Simulation summary

compound & space group & theory & modulus of rigidity (G) [GPa] & Young's modulus (Y) [GPa] \\
\hline
Ta3C & C2/m & r2SCAN meta-GGA & 94 & 249 \\
Zr$_4$Ta$_5$Os$_2$Al & No. 38 & r2SCAN meta-GGA & 75 & 198 \\